Computed values

- single Ge-for-Si substitution 2.5 Å under the mixed Ni–Si termination of NiSi(111), indexed with b < a < c: r²SCAN+rVV10 on rescaled rev-vdW-DF2 geometries (remark: the same calculation in rev-vdW-DF2 missed its lab check on pure metals) substitution energy (Ge taken from solid Ge, Si returned to solid Si) 0.51 eV, segregation energy (from the like site 4.9 Å deep, negative if this site is favored) 0.05 eV
- perovskite SrTiO3 with 4 Sr replaced by Ca in a supercell of 8 formula units, one quasi-random cell, (001) film clamped to the lattice of LaNiO3, space group Pm, pseudocubic axes a ≤ b, single domain at 0 K and fixed strain: r²SCAN+rVV10 with PBEsol's Born charges and ε∞ (remark: this method missed its lab check; the perovskite cell's tilts and polarity may come from its cation order; for one orientation of the dopants; the cell is polar, so this may be a frozen ferroelectric's response; omits the quantum motion that keeps real SrTiO3 non-polar) mean static permittivity 101, static permittivity normal to the film 55.1, static permittivity along a 101, static permittivity along b 145, static permittivity along c 55.1
- otherwise H-terminated Si(110), reaction GeH3CH3(g) → GeH2CH3* + H* (dissociative adsorption) at two bonded surface atoms (bare Si and bare Si), A = 1.25 nm² per surface cell: RPBE//r²SCAN+rVV10 (remark: r2SCAN+rVV10 missed its lab check on barriers) activation barrier (from the adsorbed state) 0.38 eV, transition-state energy (relative to the separated reactants) 0.45 eV, reverse barrier 2.10 eV, overall barrier (largest rise from any state to a later one) 0.45 eV
- the reaction CH2C(CH)CH2* → CH2C(C)CH2* + H* on Ru(10-15): r²SCAN+rVV10//rev-vdW-DF2 (remark: the same calculation in rev-vdW-DF2 missed its lab check) activation barrier from the adsorbed reactant 0.02 eV
- amorphous SiO2 surface bearing 4.1 OH groups per nm², reaction O-H* + Ru(acac)2(CO)2 → O-Ru(acac)(CO)2* + Hacac (Ru(acac)2(CO)2 = bis(acetylacetonato)dicarbonylruthenium) at a full inhibitor layer of acetic acid (bound by AcOH + OH* → C2H3O2* + H2O; 3.4 per nm²), lateral cell area 1.45 nm², under 10 Pa of gas: transition-state theory on rev-vdW-DF2//r²SCAN+rVV10 (remark: not checked against measurements; crowded by its periodic images; from a constrained structure, not a true saddle; one patch of a glass that a learned potential made; other bonds change too; the slab has a lower form; with estimated vibrations) log10 of the rate constant of the reaction from the adsorbed state in s⁻¹ (250 °C) -10.4
- substrate-free ZrO2 film with a thickness of 8 cation layers, cut parallel to the (001) plane of the polar Pca21 crystal, spontaneous polarization along c, (1×2) supercell, 1 O²⁻/53 Å² shifted from the − face to the + face: r²SCAN+rVV10 (remark: not checked against measurements) mean bond length of O bound to 2 cations (at the polarization's positive face) 1.99 Å, mean Bader charge of O bound to 2 cations (at the polarization's positive face) -1.26 e, mean bond length of O bound to 4 cations (at the polarization's positive face) 2.25 Å, mean Bader charge of O bound to 4 cations (at the polarization's positive face) -1.38 e
- gaseous RuFCl2, name: dichlorofluororuthenium: binary-encounter-Bethe (BEB) theory on Hartree-Fock orbitals with an ωB97M-V threshold (remark: not checked against measurements; Hartree-Fock's electronic state may differ from DFT's) total electron-impact ionization cross section at 100 eV 10.6 Å², total electron-impact ionization cross section at 200 eV 8.81 Å², total electron-impact ionization cross section at 500 eV 5.38 Å², total electron-impact ionization cross section at 1000 eV 3.31 Å²
- first transition state in the aqueous cleavage of the Si-N bond of Si(NH2)F2-NHSiH3 (a cluster model of silicon nitride) by HF with H3O⁺, 3 further explicit waters, etchant at 1 mol/L, its parts already together, associative path; at this point: Si-O forms and H transfer: ωB97M-V/SMD//B3LYP-D4 Si-N Wiberg bond order (bond to the leaving group) 0.88, intrinsic atomic orbital charge on the central Si 1.97 e, intrinsic atomic orbital charge on the leaving N -1.19 e, Si-O Wiberg bond order (forming bond) 0.19
- CCCHO* on Mo(110): RPBE//rev-vdW-DF2 (remark: the same calculation in rev-vdW-DF2 missed its lab check) formation energy (against CH4(g), H2O(g) and H2(g)) 3.60 eV
- isolated neutral Mo–Pt atom pair, lowest state found, repulsive part of V(R), classical collision of moving Pt with stationary Mo, lab-frame projectile energy: scalar-relativistic r²SCAN (remark: not checked against measurements) nuclear stopping cross section (at 303 eV) 665 eV Å², nuclear stopping cross section (at 910 eV) 1350 eV Å², nuclear stopping cross section (at 3033 eV) 2670 eV Å², nuclear stopping cross section (at 9100 eV) 4500 eV Å²
- amorphous InGaZnO4 with 6.9 OH groups per square nanometer, reaction O-GaMe2* + H2O → O-GaMe(OH)* + CH4 (co-reactant's ligand exchange; following O-H* + GaMe3 → O-GaMe2* + CH4; the grafted Ga is bonded to two O of the surface), A = 1.16 nm² per surface cell: r²SCAN+rVV10 (remark: this method missed its lab check on barriers; a lower path may exist; one patch of a glass that a learned potential made; other bonds change too; the barrier may be largely the molecule's release from another site) activation barrier (from the adsorbed state) 1.43 eV, transition-state energy (relative to the separated reactants) 0.39 eV, reverse barrier (from the adsorbed products) 1.48 eV
- 4H-silicon carbide (space group #186), P at the C position, 2a site, 4-fold coordinated by Si, average neighbour distance 1.89 Å, with elemental reservoirs: r²SCAN with HSE06 band edges (remark: not converged with the cell's size; not checked against measurements) formation energy with Fermi level in mid gap 1.77 eV, most stable charge with Fermi level in mid gap 1 e
- the gas-phase dissociation Co(OMe)2 → Co(OMe) + OCH3: r²SCAN-D4//ωB97X-D3(BJ) (remark: not checked against measurements; a ground state's spin is unsure) bond dissociation energy at 0 K 3.85 eV
- gaseous SiCl2(AsH3)⁺, doublet, cation of: (arsine)dichlorosilicon: ωB97X-D3(BJ) Hirshfeld charge on the Si atom 0.36 e, Hirshfeld charge on each Cl atom 0.01 e, Hirshfeld charge on the arsine ligand 0.62 e, Hirshfeld spin population on the Si atom 0.64, Hirshfeld spin population on each Cl atom 0.11, Hirshfeld spin population on the arsine ligand 0.13
- the gas-phase dissociative electron attachment e⁻ + RhOI → RhO⁻ + I: ωB97M-V//ωB97X-D3(BJ) (remark: not checked against measurements) thermochemical threshold energy at 0 K 0.91 eV
- cubic gallium arsenide, Ir interstitial, spin state with total moment 1 μB for defect charge +2 and 2 μB for defect charge +1: r²SCAN (remark: the spin is unsure; such barriers missed their lab check, and real ones can be far lower) classical capture barrier from the configuration-coordinate curves (electron capture at charge +2) 1.53 eV, Marcus capture barrier (electron capture at charge +2) 1.81 eV, Marcus capture barrier (hole capture at charge +1) 0.00 eV